1. FeCa<sub>2</sub>N<sub>2</sub> (space group C2/m), at a temperature of 600 K: r²SCAN frequency ω at which the normalized cumulative κ<sub>L</sub> of 100 nm grains reaches 50% 94 1/cm, frequency ω at which the normalized cumulative κ<sub>L</sub> of 100 nm grains reaches 90% 209 1/cm
2. FeAl(BO3)2 (space group R-3): r2SCAN+U minimum B–O interatomic distance 1.38 Å, minimum Al–O interatomic distance 1.92 Å, minimum Fe–O interatomic distance 2.05 Å
3. Sr3CaO4 (space group Pm-3m): r²SCAN F<sub>vib</sub> including zero-point energy at 50 K 43 meV per atom, F<sub>vib</sub> including zero-point energy at 100 K 40 meV per atom, F<sub>vib</sub> including zero-point energy at 200 K 27 meV per atom, F<sub>vib</sub> including zero-point energy at 298 K 4 meV per atom, F<sub>vib</sub> including zero-point energy at 600 K -108 meV per atom, F<sub>vib</sub> including zero-point energy at 1000 K -314 meV per atom
4. Ba3MgSb2O9 (space group P63/mmc), holes: HSE06 + SOC highest power factor normalised by the relaxation time at 300 K 13 ×10¹⁰ W/(m K² s), highest power factor normalised by the relaxation time at 600 K 23 ×10¹⁰ W/(m K² s), highest power factor normalised by the relaxation time at 900 K 30 ×10¹⁰ W/(m K² s)
5. ZrMgN<sub>2</sub> (space group I4<sub>1</sub>/amd): HSE ε<sub>inf</sub> 7.42, refractive index 2.72, birefringence Δn 0.085, R (below E<sub>g</sub>) 0.214, α<sub>el</sub> 7.44 Å³ per formula unit
6. Y2Ga3Si (space group Pmm2): r²SCAN phonon energy at which the cumulative resistivity at 77 K reaches 50% of its total 8.4 meV
7. CuAgF<sub>6</sub> (space group P312), at a temperature of 600 K: r²SCAN frequency ω at which the normalized cumulative κ<sub>L</sub> of 100 nm grains reaches 50% 74 1/cm, frequency ω at which the normalized cumulative κ<sub>L</sub> of 100 nm grains reaches 90% 150 1/cm
8. Pd<sub>5</sub>Mn<sub>3</sub> (space group Cmmm): r²SCAN mean linear thermal expansivity at 100 K 9.3 ppm/K, mean linear thermal expansivity at 200 K 12.4 ppm/K, mean linear thermal expansivity at 300 K 13.1 ppm/K, mean linear thermal expansivity at 400 K 13.4 ppm/K, mean linear thermal expansivity at 500 K 13.5 ppm/K, mean linear thermal expansivity at 700 K 13.6 ppm/K
9. rhombohedral iron(III) fluoride (space group R-3c), at a temperature of 300 K: r2SCAN+U frequency ω at which the normalized cumulative κ<sub>L</sub> of 100 nm grains reaches 50% 94 1/cm, frequency ω at which the normalized cumulative κ<sub>L</sub> of 100 nm grains reaches 90% 326 1/cm
10. SrCa2WN4 (space group Pbca): r²SCAN ε<sub>inf</sub> 4.89, vibrational part of the static dielectric constant 8.39, refractive index 2.21, birefringence Δn 0.038, R (below E<sub>g</sub>) 0.142, α<sub>el</sub> 18.0 Å³ per formula unit
11. In<sub>5</sub>Bi<sub>3</sub>S<sub>12</sub> (space group C2/m), conduction electrons: HSE06 + SOC Seebeck coefficient at 300 K and a carrier concentration of 1e+18 cm⁻³ -552 μV/K, Seebeck coefficient at 300 K and a carrier concentration of 1e+19 cm⁻³ -354 μV/K, Seebeck coefficient at 300 K and a carrier concentration of 1e+20 cm⁻³ -160 μV/K, Seebeck coefficient at 300 K and a carrier concentration of 1e+21 cm⁻³ -33 μV/K
12. Ba<sub>2</sub>UO<sub>10</sub>P<sub>2</sub> (space group C2/m): r²SCAN (remark: has imaginary modes) lowest phonon frequency ω<sub>min</sub> (imaginary shown as negative) -17 1/cm, ω<sub>max</sub> 1164 1/cm, highest zone-centre LO frequency 1164 1/cm